With r2SCAN+U+rVV10, we obtain for K₃VCl₇ (potassium vanadium chloride) (space group Cm) an E_above_hull of 77 meV atom⁻¹ and a density of 2.25 g/cm^3.
With r2SCAN with spin–orbit coupling, we obtain for Cs₂CdZnF₆ (cesium cadmium zinc fluoride) (space group Fm3̄m) an energy separation of the spin-split valence bands of 0.00 meV, a valence-band spin-splitting strength α_v of 0.00 eV Å, a conduction-band spin splitting of 0.00 meV and a CB spin-splitting coefficient α of 0.00 eV Å.
Calculations on Co₃P₄O₁₄ (space group P1̄) with r2SCAN+U yield a maximum sphere-projected spin moment of 2.92 μ_B.
Calculations on K₂TlInSe₄ (potassium thallium indium selenide) (space group I4̄) with r2SCAN with spin–orbit coupling yield an energy separation of the spin-split valence bands of 6 meV, a valence-band spin-splitting strength α_v of 0.13 eV Å and a conduction-band spin splitting of 0.00 meV.
Calculations on Mn3O5(OH) (space group Cm) with r2SCAN+U shifted to the HSE06 gap yield a refractive index n (λ → ∞) of 2.54, an ε_∞ of 6.45, a real part of the complex refractive index at 589 nm of 2.83, a birefringence Δn at long wavelengths of 0.209, a birefringence Δn at 589 nm of 0.470 and an energy at which direct absorption first reaches 1 per micrometre of 2.43 eV.
Calculations on GeRuS (space group Pmn2₁) with GW (G₀W₀@r2SCAN) yield a calculated electronic band gap of 1.02 eV.
Calculations on LuEuSi₄N₇ (space group P6₃mc) with DFT-r2SCAN yield a formation energy of -1.48 eV/atom.
With GW (G₀W₀@r2SCAN), we obtain for CaP (calcium phosphide) (space group P6̄2m) a calculated electronic band gap of 1.45 eV.
Calculations on Ti3Mn2Ag (space group P4/mmm) with DFT-r2SCAN yield an incompressibility of 151 GPa.
Calculations on Al₂Cu₂PdIrTi₂ (space group P4̄m2) with DFT-r2SCAN yield a resistivity–mean free path product along the worst axis of 16.2 ×10⁻¹⁶ Ω m².
With DFT-r2SCAN, we obtain for Mg₄MnNb₃N₈ (magnesium manganese niobium nitride) (space group R3̄m) an interband imaginary permittivity ε″ at 0.5 eV of 22, an interband imaginary permittivity ε″ at 0.75 eV of 7.7, an interband imaginary permittivity ε″ at 1 eV of 3.2, an interband imaginary permittivity ε″ at 1.25 eV of 1.6, an interband imaginary permittivity ε″ at 1.5 eV of 1.5 and an interband imaginary permittivity ε″ at 2 eV of 4.6.
Calculations on Sr₂GeO₄ (space group Ama2) with DFT-HSE06 yield a calculated minimum direct energy gap of 4.97 eV and a calculated band-gap energy (incl. SOC) of 4.97 eV.
With DFT-r2SCAN, we obtain for YSc₃Zr₂ intermetallic (space group Cmcm) a principal EFG component V_zz at the Y site of -7.96 ×10²¹ V/m² and a η_Q(Y) of 0.78.
With DFT-r2SCAN, we obtain for LaZrS₃ (lanthanum zirconium sulfide) (space group Cmcm) an average imaginary part of the interband relative permittivity (800–2500 nm) of 4.7.
Calculations on ZrCoRuGa (space group F-43m) with DFT-HSE06 yield a calculated minimum direct energy gap of 0.56 eV.
With DFT-r2SCAN, we obtain for Pd8Al2Sb (space group Imm2) an atomic volume of 15.6 Å3/atom.
With DFT-r2SCAN, we obtain for Sc₂AgZn intermetallic (space group Fm3̄m) an interband imaginary permittivity ε″ at 3 eV of 8.6 and an interband imaginary permittivity ε″ at 5 eV of 6.8.
With r2SCAN+rVV10 shifted to the HSE06 gap, we obtain for KAgMgCl₆ (potassium silver magnesium chloride) (space group C2) a refractive index at 589 nm for light polarized along b of 0.49, a refractive index at 589 nm at 40° to the c axis of 0.79 and a refractive index at 589 nm for light polarized at 34° to a of 1.57.
With DFT-r2SCAN, we obtain for the 193Ir Mössbauer spectrum of Sc₆IrZn₃ intermetallic (space group P2₁/m) an Ir Mössbauer isomer shift with respect to iridium metal of 1.97 mm/s.
Calculations on ThUO₄ (thorium uranium oxide) (space group R3̄m) with r2SCAN+U shifted to the HSE06 gap yield a calculated absorption onset relative to the band gap of 0.04 eV, an energy at which direct absorption first reaches 10 per micrometre of 5.41 eV, an α_dir(589 nm) of 0.00 per μm and an ideal solar cell efficiency for a 0.5 μm thick absorber with direct absorption only of 8.9 %.
Calculations on Sn₂(SO₄)F₂·H₂O (space group P2₁/c) with r2SCAN+rVV10 yield a principal EFG component V_zz at the S site of 1.60 ×10²¹ V/m², a η_Q(S) of 0.92, a magnitude of the S quadrupole coupling constant of 2.68 MHz and a frequency of the uppermost S NQR line of 1.52 MHz.
With DFT-r2SCAN, we obtain for MgCo₄Zn₈ intermetallic (space group I4/mmm) an interband imaginary permittivity ε″ at 3 eV of 16 and an interband imaginary permittivity ε″ at 5 eV of 7.0.
With r2SCAN+rVV10, we obtain for ZnK₂SbH (space group P2₁/m) a principal EFG component V_zz at the Zn site of 14.7 ×10²¹ V/m², a η_Q(Zn) of 0.02, a magnitude of the Zn quadrupole coupling constant of 43.4 MHz, a frequency of the uppermost Zn NQR line of 13.0 MHz, a principal EFG component V_zz at the Sb site of 11.2 ×10²¹ V/m² and a η_Q(Sb) of 0.41.
With DFT-r2SCAN, we obtain for La₂YGaN (lanthanum yttrium gallium nitride) (space group P4/mmm) a NN Y–N separation of 2.39 Å, a NN La–N separation of 2.53 Å and a NN La–Ga separation of 3.48 Å.
With r2SCAN+rVV10, we obtain for Cs₂AmBr₆ (cesium americium bromide) (space group P3̄m1) an effective hole mass parallel to the ab plane of 1.3 m₀ and a m_h* (∥ c) of 1.9 m₀.
With DFT-r2SCAN, we obtain for La₆Ag₃N₂ (lanthanum silver nitride) (space group I4/mmm) a formation energy of -0.64 eV/atom.
Calculations on alpha-CuNaPO₄ with DFT-HSE06 yield a calculated minimum direct energy gap of 4.05 eV.
With DFT-r2SCAN, we obtain for CuMg₁₄AlO₁₆ (copper magnesium aluminum oxide) (space group Pmmm) an energy separation ΔE to the next valence band of 1.08 eV.
Calculations on AuCu3-type Pt₃Nd with DFT-r2SCAN yield a plasma frequency of 4.91 eV, a root mean square (RMS) electron velocity on the Fermi surface of 5.09 ×10⁵ m/s and a ρ_0λ product of 12.2 ×10⁻¹⁶ Ω m².
Calculations on Bi₂Ag₂SeS₃ (space group Imm2) with DFT-r2SCAN yield a barycentre of the filled part of the Se 4p band referenced to the valence band edge E_v of -3.08 eV, a sulfur 3p occupation number per atom of 4.8 and a barycentre of the filled part of the S 3p band referenced to the valence band edge E_v of -3.22 eV.
Calculations on Y2Pt3Sn5 (space group Ibam) with DFT-r2SCAN yield a mean Bader atomic volume of yttrium of 17.9 Å^3, a mean Bader atomic volume of platinum of 26.1 Å^3 and a mean Bader atomic volume of tin of 22.7 Å^3.
With DFT-r2SCAN, we obtain for CaZn₅Al₂ intermetallic (space group Immm) a mean Bader charge on calcium atoms of 1.39 e, a mean Bader charge on zinc atoms of -0.59 e and a mean Bader charge on aluminum atoms of 0.79 e.